Computed values

Compound & Space group & Theory & States at the Fermi level [per eV per atom] \\
\hline
tetragonal YRu$_{2}$RhB & P4/mmm & DFT-r2SCAN & 0.56 \\